Computed values

intermetallic MnPd₅Bi (P4/mmm, no. 123), spins 120° spiral; optB86b-vdW (remark: doubtful); energy relative to the parallel start 44.95 meV per Mn atom
intermetallic Nb₂ZnAl₃ (R3̄m, no. 166); RPA@r²SCAN; formation energy -0.34 eV/atom
Zr6AlGaP (P-6); WC; calculated band gap 0.00 eV
Cs₃SF (Pm3̄m, no. 221), on the lattice of Rb3SF; G0W0+BSE; median energy of the optical transitions 8.356 eV